MACE-MPA-0 (machine-learned potential) predicts that Bi₂La in Cmmm has a formation enthalpy of -0.75 eV atom⁻¹.

PBE+SOC predicts that a freestanding sheet of MoWSe₄ (+2% in-plane biaxial strain) has a VBM depth below vacuum of 5.18 eV.

LDA predicts that monoclinic ZrO2 in P21/c (+1.5% biaxial strain in the (001) plane) (remark: doubtful) has a CBM effective mass of 1.46 m0.

GFN1-xTB (tight binding) gives a freestanding sheet of ZrS₂ (uniaxially strained by +1.5% along a shortest lattice vector, transverse dimensions unchanged) (remark: without LO-TO splitting) a highest optical phonon frequency at Γ of 277 cm^-1.

GGA-PBEsol gives BaCu₂O₂ in I4₁/amd a calculated minimum direct band gap of 1.265 eV.

HSE predicts that Pt₃Rb₂S₄ in Fmmm has a calculated VBM–CBM gap of 2.44 eV.

GGA-PBE predicts that Sn₃SSeTe in C2 (ordered C2 structure with 57% unlike-atom pairs) has a formation enthalpy of -0.35 eV atom⁻¹.

PBE+U gives In₂Ni₅Co₄Eu in P4/mbm a calculated k-mesh bandgap (can be wider than the actual bandgap, values under 0.1 eV given as 0) of 0.00 eV.